* alpha-GaN, In_Ga-Be_Ga complex, q = -1: r2SCAN Q_N (Bader, single atom at r = 1.1 Å from the defect centre) -1.71 e, mean QTAIM charge q(N) of 2 atoms 2.4 Å from the centre of the defect -1.72 e, mean QTAIM charge q(N) of 2 atoms 2.7 Å from the centre of the defect -1.61 e, Q_Ga (Bader, single atom at r = 2.8 Å from the defect centre) 1.60 e, Q_N (Bader, single atom at r = 3.2 Å from the defect centre) -1.73 e, mean QTAIM charge q(Ga) of 2 atoms 3.5 Å from the centre of the defect 1.60 e
* bare AlN (101̄0) surface, reaction N2H4(g) → NH2* + NH2* (dissociative adsorption; NH2 goes to the Al atom and NH2 to the N atom) at two top atoms that face each other across a trough (bare Al and bare N), lateral cell size 1.23 nm²: rev-vdW-DF2//r2SCAN+rVV10 (remark: r2SCAN+rVV10 missed its lab check on barriers) intrinsic activation energy (adsorbed state to transition state) 2.38 eV, TS energy relative to isolated reactants -0.24 eV, Ea (reverse) 1.96 eV
* Mo (No. 229), (100) cleavage through a layer of substitutional Li on Mo sites, lithium sheet concentration 2.52/nm², equivalent to 1 in every 4 primitive planar cells, neutral supercell, split at an interlayer distance of 1.58 Å and then relaxed, Li on the exposed face: r2SCAN (remark: r2SCAN probably overstates the clean faces' magnetism) WF (of the face with Li) 3.37 eV
* CH₃OH* → CH₃O* + H* on Ru(101̄5) precovered with 5.9 C₂H₅/nm², lateral cell area: 1.35 nm²: harmonic transition-state theory on RPBE//rev-vdW-DF2 (remark: the layer rearranges into a higher form than its reference, and a lower one may exist; the layer rearranges into a lower form than its reference; the layer has a lower arrangement that the search missed; the search may have missed a lower arrangement of the layer) log10 kb (s⁻¹ per site, unit coverages) at 300 °C 5.9
* a-Si:H with C_H = 10 at.% (simulation cell: H₁₂Si₁₀₈), reaction Si-Si + H2S → Si-SH + H-Si of one molecule with one Si-Si bond, single site chosen for low TS energy: bond length 2.39 Å, attacked Si bound to 4 Si, leaving Si bound to 4 Si at 94°, 120° and 124° to the reacting bond: r2SCAN+rVV10 (remark: a learned potential made the glass; other bonds change too; some cells of the glass have a lower form) change in zero-point energy from the isolated gas molecule and empty glass to the transition state -0.05 eV
* one S atom on free-standing monolayer h-BN with a single B vacancy whose 3 rim atoms are replaced by O: RPBE-D3(0) on r2SCAN+rVV10 geometries (remark: r2SCAN+rVV10 missed the one such barrier measured; bonds of the sheet break open; the atom probably desorbs more easily than it passes; partly strain, at r2SCAN+rVV10's lattice constant) permeation barrier across the sheet relative to the landing site 2.25 eV
* β-SiC, Ir_Si defect, overall spin moment 0 μB when the defect charge is +1, 1 μB when it is 0: HSE06 + one-dimensional multiphonon theory (remark: from an extrapolated curve; near or past the s-wave limit, so it only shows fast capture; such values missed their lab check badly, and real capture can be far faster) direct non-radiative multiphonon capture cross-section for electrons at 300 K, defect initially in charge state +1 2.7e-13 cm², direct non-radiative multiphonon capture cross-section for electrons at 150 K, defect initially in charge state +1 5.3e-13 cm², direct non-radiative multiphonon capture cross-section for electrons at 450 K, defect initially in charge state +1 1.8e-13 cm², electron trapping coefficient at 300 K via direct multiphonon emission, trap charge state +1 prior to capture 5.5e-06 cm³/s, activation energy of the electron capture cross-section near 300 K, charge state +1 -0.03 eV
* amorphous Si3N4 with 4.3 NH2 and 4.3 NH per nm², reaction N-H* + SiH3(NiPr2) → N-SiH3* + HNiPr2 (first ligand exchange), lateral cell size 1.16 nm²: RPBE//r2SCAN+rVV10 (remark: r2SCAN+rVV10 missed its lab check on barriers; its edge-sharing tetrahedra may be unusually reactive; one patch of a glass that a learned potential made) intrinsic activation energy (adsorbed state to transition state) 1.50 eV, TS energy relative to isolated reactants 1.99 eV, transition-state energy relative to the adsorbed products 1.91 eV, overall barrier Eb (biggest climb from any state to a downstream state, up to and including desorption) 1.99 eV